Computed values

Crystal	Space group	Case	Method	Remark	Result
Ti2VS2Se4	P3m1	-	DFT-LDA	-	average DOS within approximately ±0.2 eV of the Fermi level 0.455 states/eV per atom; spin polarization near the Fermi level 5.44 %; largest atomic spin magnetic moment 0.714 μ_B
ordered Sn0.25Ge0.75Te	Pm, No. 6	under biaxial strain of -3% in the (001) plane	vdW-DF	doubtful	average DOS within approximately ±0.2 eV of the Fermi level 0.080 states/eV per atom
FeSi-type chromium monosilicide	-	+3% biaxial strain in (001), no Poisson relaxation	DFT (PBEsol)	-	average DOS within approximately ±0.2 eV of the Fermi level 1.151 states/eV per atom; E_strained − E_unstrained 31.81 meV per atom; mean in-plane stress (negative in compression) 13.71 GPa
LaNi2Ge2	I4/mmm, No. 139	[001] axis strained uniaxially by -1%	DFT (PBEsol)	-	average DOS within approximately ±0.2 eV of the Fermi level 0.773 states/eV per atom; E_strained − E_unstrained 0.403 meV per atom; uniaxial stress (+ tensile, − compressive) -1.030 GPa
WTiP2I2	P-6m2, No. 187	-	MS2	-	average DOS within approximately ±0.2 eV of the Fermi level 1.272 states/eV per atom
Mg2CrB6	P6/mmm	-	WC	doubtful	average DOS within approximately ±0.2 eV of the Fermi level 0.388 states/eV per atom
TaNb2P3	Amm2, No. 38	-	RPBE	-	average DOS within approximately ±0.2 eV of the Fermi level 0.209 states/eV per atom
zinc-blende niobium nitride	F-43m, No. 216	-	DFT (PBE)	-	average DOS within approximately ±0.2 eV of the Fermi level 0.713 states/eV per atom; energy per atom referenced to the I41md structure 393.6 meV per atom
ordered PtGe0.5Si0.5	P2_1/m, No. 11	-	PBEsol+SOC	-	average DOS within approximately ±0.2 eV of the Fermi level 0.257 states/eV per atom
ThRh2	P6_3/mmc, No. 194	at 3 gigapascals	r2SCAN meta-GGA	-	average DOS within approximately ±0.2 eV of the Fermi level 0.246 states/eV per atom
barium titanium sulfide (BaTiS3)	P6_3/mmc, No. 194	-	DFT-LDA	-	average DOS within approximately ±0.2 eV of the Fermi level 0.275 states/eV per atom
CoAgAl5	Cm, No. 8	-	DFT (PBEsol)	-	average DOS within approximately ±0.2 eV of the Fermi level 0.445 states/eV per atom